First-principles data

With B3LYP, we obtain for the (112̄0) surface plane of trigonal Al₂AsBi [P3m1] (d_slab = 6.4 Å) a calculated lowest direct band-gap energy E_dir of 1.622 eV.
With GW (G0W0 from PBE), we obtain for SnGeO4 [P21/c] a calculated electronic band gap of 1.95 eV.
With HSE06, we obtain for the (11-20) surface of wurtzite HgS [P63mc] (10.4 Å film) (remark: doubtful: the cells may differ in a second way, such as a distortion that only some of them made, so their differences needn't come from the stated change) a calculated lowest direct band-gap energy E_dir of 1.977 eV. As measured, bulk HgS (red HgS, P3121) has a band gap of 2.1 eV.
With PBE, we obtain for the (001) surface plane of tetragonal NbScO₄ [I4₁/a] (d_slab = 10.6 Å) an average nearest-neighbor distance ⟨d_NN⟩ of 1.922 Å, a film thickness (nucleus to nucleus) of 10.13 Å and a smallest interatomic separation of 1.850 Å.
With r2SCAN, we obtain for the (110) surface plane of cubic InAgLi₂ [F4̄3m] (d_slab = 9.2 Å) an electron work function of 3.94 eV.
Calculations on neutral antisite niobium on the lithium sublattice in ilmenite-type NbLiO₃ [R3̄] (pure-element reservoirs, 40-atom supercell) with PET-OMat-S (machine-learned potential) yield an E_form of 2.40 eV.
Calculations on a neutral silicon vacancy defect in trigonal ordered Sn₀.₅Si₀.₁₂₅Ge₀.₃₇₅ [P3m1] (32-atom host supercell) with PBEsol yield a mean outward displacement of first-shell atoms from the defect site of -0.473 Å and a largest displacement of a host atom of 1.929 Å.
Calculations on tetragonal Hf₂LaNaO₆ [I4̄2m] with r2SCAN yield a formation energy of -3.61 eV per atom.
With PET-OMat-S+D3(BJ) (machine-learned potential), we obtain for monoclinic GaAlIn₂Se₂Te₂ [Pm] a shear modulus (VRH average) of 15.18 GPa, an E_Hill of 38.55 GPa, a maximum phonon frequency at Γ (simulation cell) of 346.3 cm⁻¹, an energy relative to the composition-weighted average of InGaSeTe and InAlSeTe in their Pm forms of 15.09 meV/atom and a VRH Poisson's ratio of 0.269.
Calculations on trigonal KCsGeF₆ [P3m1] with PBEsol (remark: doubtful) yield a directionally averaged hole effective mass (harmonic mean) of 4.412 m_e.
Calculations on S substituting for N in Ta6CN2 [P-31m] (1 in 6) with PBE yield a substitutional energy of 2.85 eV.
Calculations on D022 Al₃Ta with PBEsol yield an average DOS within approximately ±0.2 eV of the Fermi level of 0.166 states/eV per atom and an average v_F of 3.458 10⁵ m/s.
Calculations on the (100) surface plane of monoclinic NiCo₂Ir [P2₁/m] (d_slab = 5.1 Å) with PET-OMat-S (machine-learned potential) yield a γ_surf of 2.53 J/m^2.
With LDA, we obtain for zinc on the nickel site (site 2 of 2) in monoclinic Ni₃CoSi₈ [C2/m] (1 of 9 replaced) an average DOS within approximately ±0.4 eV of the Fermi level of 0.256 states/eV per atom.
With MACE-MPA-0+D3(BJ) (machine-learned potential), we obtain for germanium on the aluminum site (site 1 of 4) in monoclinic Al₇PAs₆ [Cm] (1 of 14 replaced) a substitutional energy of 1.24 eV.
With PBEsol, we obtain for the (001) surface plane of natroxalate (NaCO₂) (d_slab = 15.6 Å) a γ_surf of 1.76 J/m^2.
Calculations on In substituting for Si (10-fold site) in RuPdSi4 [R-3m] (1 in 16) with revTPSS yield an average DOS within approximately ±0.4 eV of the Fermi level of 0.394 states/eV per atom.
Calculations on the (100) surface plane of orthorhombic Ni₂Y₂Ge [Immm] (d_slab = 4.1 Å) with r²SCAN+rVV10 (remark: doubtful: it includes the strain energy of another functional's geometry) yield a γ_surf of 1.55 J/m^2.
Calculations on the (101̄0) surface plane of delafossite CuInO₂ (d_slab = 5.8 Å) with PBE+U yield a calculated electronic band gap of 0.00 eV.
With r2SCAN, we obtain for the (010) surface plane of orthorhombic NbTaAsP [Imm2] (d_slab = 5.1 Å) (remark: doubtful: it includes the strain energy of another functional's geometry) a γ_surf of 2.68 J/m^2.
Calculations on the (10-10) surface of Sc2InGaO6 [P-3m1] (8.7 Å film) with PBEsol yield a calculated electronic band gap of 2.03 eV.
Calculations on orthorhombic Nb₂ZrHfN₄ [Pmm2] with r2SCAN yield a calculated electronic band gap of 0.00 eV.
Calculations on Sn3SiO8 [C2] with PBEsol (remark: doubtful) yield a directionally averaged hole effective mass (harmonic mean) of 5.875 m_e.
Calculations on orthorhombic Zn₄Se₃O [Amm2] with SevenNet-l3i5 (machine-learned potential) yield an energy relative to the composition-weighted average of ZnO and ZnSe in their P42/mnm forms of 118.6 meV/atom.